DFT results

formula, symmetry, system, theory, remark, result
Zr2N2O, I4/mmm, -, GGA-PBEsol, doubtful, mh* (harmonic average over directions) 0.743 m_e
cubic SrTiO3, Pm-3m, +2.4% uniaxial strain along [110], r²SCAN, -, mh* (harmonic average over directions) 1.212 m_e
ordered MoS0.5Se1.5, "P-3m1, No. 164", +1.5% biaxial strain in the (0001) plane, GFN1-xTB (tight binding), doubtful: it relaxed to a cell whose proportions differ from the given one's by over 8%, mh* (harmonic average over directions) 1.113 m_e; strain energy per atom 4.365 meV/atom; direction-averaged in-plane stress σip (positive for tension) 2.306 GPa
ordered Cd0.5Zn0.5Te, "P3m1, No. 156", -, r²SCAN, -, mh* (harmonic average over directions) 0.268 m_e